Computed values

Formula; Symmetry; System; Theory; Remark; Formation energy [eV/atom]; measured
4H-zinc selenide; -; P63mc (form 2) before relaxation; r²SCAN; -; -0.85; ZnSe (F-43m): formation enthalpy = -163 kJ/mol (298 K)
MgNa2S3SeZr; C2/m; C2/m-type order, 44% pairs of dissimilar atoms; r²SCAN; -; -1.65; -
O8SbSiSrV; P3; -; HSE; doubtful: it includes the strain energy of another functional's geometry; -2.27; -
tungsten dioxide (WO2); R3m; -; LDA; doubtful: it includes the strain energy of another functional's geometry; -2.30; WO2 (P21/c): formation enthalpy = -570 kJ/mol, or -1.97 eV/atom (298 K)
Al2NbTa2W3; Pm; -; LDA; doubtful: it includes the strain energy of another functional's geometry; -0.11; -
Hf7Mo; P4/mmm; -; SevenNet-0 (machine-learned potential); -; -0.03; -
Au8Zn2Sn; C2/m; -; MACE-MPA-0 (machine-learned potential); -; -0.11; -
TaWS3Se; P3m1; -; LAK; doubtful: it includes the strain energy of another functional's geometry; -0.92; -